Calculated properties

With DFT-r2SCAN, we obtain for a free-standing 2D crystal of GeSeTe (-1% biaxial strain in its plane) an average nearest-neighbor distance ⟨dNN⟩ of 2.644 Å, a separation of the outermost nuclei along the surface normal of 3.281 Å, a shortest center-to-vertex distance in the Te coordination polyhedron of 2.805 Å and a d_max from Te to its first coordination shell of 2.805 Å. Calculations on Sn2InAg9 (space group P-6m2) (+3% biaxial strain in the (0001) plane, other dimensions held) with DFT-r2SCAN yield an average nearest-neighbor distance ⟨dNN⟩ of 2.940 Å, a shortest center-to-vertex distance in the Sn coordination polyhedron of 3.102 Å and a d_max from Sn to its first coordination shell of 3.163 Å. With DFT-r2SCAN, we obtain for FeSbSe (space group P2_1/c) (+2.4% biaxial strain in the (001) plane, other dimensions held) an average nearest-neighbor distance ⟨dNN⟩ of 2.427 Å, a shortest center-to-vertex distance in the Fe coordination polyhedron of 2.347 Å and a d_max from Fe to its first coordination shell of 2.830 Å. With DFT-PBEsol, we obtain for VS (space group P63mc) (spins up-down-up-down) an average nearest-neighbor distance ⟨dNN⟩ of 2.294 Å.